DFT results

According to PBEsol, the polar Pca2₁ phase of HfO2 with 6.25 cat.% Lu and compensating vacancies on 1.56% of O sites ((111) film, biaxial strain ε = -2%, one quasi-random cation arrangement in a Hf30Lu2O63 cell) (remark: not checked against measurements) has a mean strain-clamped static permittivity, electronic plus ionic of 21.0, an ε_zz^S (static, z along the film normal) of 22.0, a tr(ε_∞)/3 of 5.09, an ε_a at fixed strain (static, long axis) of 18.7, a clamped static relative permittivity along b of 22.5 and a static dielectric constant along the polar c axis at fixed strain of 21.8.

According to harmonic transition-state theory on optB88-vdW//rev-vdW-DF2, the loss of one H atom from adsorbed CH3CH(CH3)OH to the Ru(0001) surface, leaving CH3CH(CH3)O* and H*, at a fluorine precoverage of 11.8 atoms per nm² (1.02 nm² surface supercell) (remark: the same calculation in rev-vdW-DF2 missed its lab check on clean surfaces' barriers; may be too fast, as any rise to the separated fragments isn't counted) has a 200 °C forward rate constant, log10(k/s⁻¹) of -7.9, a 300 °C forward rate constant, log10(k/s⁻¹) of -4.2, a 400 °C forward rate constant, log10(k/s⁻¹) of -1.5 and a log10 of the unblocked reaction probability per gas-surface encounter at 300 °C (no blocking by the layer) of -7.8.

According to r2SCAN+rVV10//rev-vdW-DF2, the reaction Ir(Me-amd)(CO)2* → Ir(CH3NC(CH3)NCH2)(CO)2* + H* on Ir(111) precovered with 7.4 Si per nm² (1.61 nm² cell, Me-amd: N,N'-dimethylacetamidinate) (remark: the same calculation in rev-vdW-DF2 missed its lab check on clean surfaces' barriers; the surface itself rearranges) has a transition-state energy relative to the adsorbed reactant of 1.16 eV and an E_a,app (from the gas-phase reactant) of -2.51 eV.

At the DD-r2SCAN level, a fluorine–fluorine defect pair (F_i–F_i) in cubic CaF2 (space group Fm-3m, #225) (lowest-energy structure taken separately for each charge) (remark: the spin is unsure; not checked against measurements) shows a relaxation volume at charge +1, Fermi level at the top of the valence band of 17.8 Å3 and a V_rel (q = +1, E_F = CBM) of 29.2 Å3.

According to PBEsol on rescaled r2SCAN geometries, cleavage along the (111) plane of cubic AsGa (space group F-43m, #216) (cleaved between atomic layers 2.46 Å apart, one surface Ga-terminated and the other As-terminated) (remark: not checked against measurements; may depend on the slab's thickness) has a relaxed work of separation W_sep in the 1×1 surface cell (both surfaces combined) of 2.59 J m-2 and a rigid W_sep (both faces together, unrelaxed) of 2.62 J m-2.

According to PBEsol, the polar Pca2₁ phase of HfO2 with 6.25 cat.% Ho and compensating vacancies on 1.56% of O sites (zero stress, single Hf30Ho2O63 SQS, single domain, axis 1 ∥ long axis, axis 3 ∥ P (fluorite reference)) (remark: not checked against measurements) has a piezoelectric coefficient e33 of -1.27 C/m², a piezoelectric coefficient e31 of -1.32 C/m², a piezoelectric coefficient e32 of -1.34 C/m², a piezoelectric coefficient e15 of -0.19 C/m² and a piezoelectric coefficient e24 of 0.65 C/m².

According to HSE06-D3(BJ)//r2SCAN+rVV10, the reaction N2H4(g) → N2H3* + H* (dissociative adsorption; N2H3 goes to the Al atom and H to the N atom) at two top atoms that face each other across a trough (bare Al and bare N) on clean (10-10) surface of AlN (1.23 nm² surface cell) (remark: its k-points omit Γ, so the gap may be too wide) has a calculated energy gap of the unreacted thin slab including surface states of 4.16 eV, an E_HOMO − E_vac of the slab before the reaction step of -6.33 eV, a vacuum-referenced LUMO level of the slab prior to the reaction of -2.16 eV, a calculated band gap of the thin slab at the transition state (surface states included) of 3.70 eV and a calculated HOMO–LUMO gap of the thin slab with adsorbed reaction products (including surface states) of 3.43 eV.

At the transition-state theory on HSE06-D3(BJ)//r2SCAN+rVV10 with a ωB97M-V cluster correction level, the etch step (*O)3Si(NH2) + HCl(g) → (*O)2SiCl(NH2) + *OH (HCl breaking the Si-O back bond) on hydroxylated (101) face of α-cristobalite (SiO2) bearing 4.9 Q³ silanols per nm² (1.63 nm² supercell) (remark: r2SCAN+rVV10 missed its lab check on barriers; a higher saddle may lie on the way) shows a base-10 logarithm of the reaction rate in s⁻¹ per unoccupied site, starting from the gaseous reactant at 1 Torr and 25 °C of -19.2, a base-10 logarithm of the reaction rate in s⁻¹ per unoccupied site, starting from the gaseous reactant at 1 Torr and 250 °C of -10.1 and a base-10 logarithm of the reaction rate in s⁻¹ per unoccupied site, starting from the gaseous reactant at 1 Torr and 600 °C of -5.2.

At the r2SCAN level, ZnSe (F-43m) with Na on 1.56% of the Zn sites (3.4×10²⁰ cm⁻³) (periodic array of neutral dopants, at the undoped r2SCAN lattice, site symmetry -43m) (remark: not checked against measurements) shows an average first-shell distance around sodium of 2.662 Å, a Na off-center displacement of 0.00 Å and a mean NN distance d_NN of the replaced atom (undoped host) of 2.454 Å.

According to RPBE on r2SCAN+rVV10 geometries, one Nb atom on free-standing graphene bearing a double vacancy with 4 rim substitutions alternating between N and O (remark: not checked against measurements; a trap on the path costs more to leave; leaving the opening costs more) has a penetration barrier through the sheet from the landing site of 0.55 eV.

According to r2SCAN+rVV10, a free-standing (100) film of 6 cation layers cut from polar orthorhombic (Pca21) Hf0.5Zr0.5O2 (polar axis c, Hf and Zr in alternate planes, 1×2 cell, bare, doped with 1 Ba for Hf and 1 O vacancy per 51 Å² cell, dopants in the second cation layer at the face with the lower vacuum level before doping) (remark: this method missed its lab check; includes a lasting rearrangement of the host) has an E_seg for Ba from the film centre, negative if favourable of -0.691 eV per Ba.

At the ωB97M-V//ωB97X-D3(BJ) level, a ligand-exchange intermediate for IrCl3(g) + SiH2Cl2(g) → IrHCl2(g) + SiHCl3(g) (triplet, whose only reacting bonds are the old Ir-Cl and the new Ir-H) (remark: not checked against measurements; strong spin-orbit coupling is left out) shows an enthalpy relative to the separated reactants at 298 K of -94.3 kJ mol⁻¹.

According to LAK with a full core hole on r2SCAN geometries, an O atom (neighbours Ga at 1.90 Å (which has 4 O), Ga at 1.91 Å (4 O), Zn at 1.97 Å (4 O), Zn at 2.14 Å (5 O)) in amorphous oxide of Ga and Zn in the atomic ratio 2:1 (quenched sample no. 6, free of defects, convolved with a 1 eV broadening function, energies calibrated on the observed peak of ZnO) (remark: such values missed their lab check; a learned potential made the glass) has an oxygen K-edge photoabsorption onset (defined by σ reaching 0.25 Mb) of 533.18 eV, a center of gravity of the O K-edge absorption from 528 to 548 eV of 538.68 eV, an E_peak (O K-edge XAS, peak 1 of 2) of 535.0 eV and an energy of the 2nd of 2 maxima in the oxygen K-edge X-ray absorption spectrum of 544.7 eV.

According to r2SCAN+rVV10, a surface O atom (bonded to 3 Al; accepting an H bond from O; 2.9 Å below the adsorbate-free surface's top heavy atom) beside intact adsorbed octafluorocyclobutane on a-Al2O3 (7.2 OH/nm²) (θ = 0.90 nm⁻²) (remark: one small patch, and a learned potential made the glass; the surface is metastable, as it has a lower form; a bond of the surface opens) has a shortest O–Al bond length of 1.78 Å, a longest O-Al bond distance of 1.98 Å and a H···A hydrogen-bond length (accepted from O) of 1.57 Å.

According to RPBE, a single Ni adatom on clean ZrN(100) (remark: the same calculation in r2SCAN+rVV10 missed its lab check on barriers; the program warned about an electronic state) has a minimum activation energy for surface diffusion by hopping of 0.503 eV.

According to r2SCAN, an O atom (bonded to 1 In and 3 Zn; 3.61 Å from the defect) at interstitial H (charge +1; as a hydroxyl; nearest metals In at 2.6 Å, In at 2.7 Å, In at 2.7 Å, Zn at 2.8 Å and In at 2.9 Å) in amorphous oxide of In and Zn in the atomic ratio 2:1 (remark: such values missed their lab check; a learned potential made the glass; includes a lasting rearrangement of the glass) has a ¹⁷O quadrupole coupling C_Q (eQV_zz/h) of -2.83 MHz and an asymmetry parameter η of the electric field gradient tensor of 0.41.